AlPt2RhFe2 in P2/m by DFT (r2SCAN) (remark: the magnetic order is undecided) → total magnetic moment per atom 1.28 μB/atom
Bi2SeS2 in R-3m by r²SCAN+rVV10 → total magnetic moment per atom 0.00 μB/atom
Ti5Mo2Zn2C6 in P-3m1 by DFT (r2SCAN) → total magnetic moment per atom 0.00 μB/atom
LiZnScO3 in Pnma by r²SCAN+rVV10 → total magnetic moment per atom 0.00 μB/atom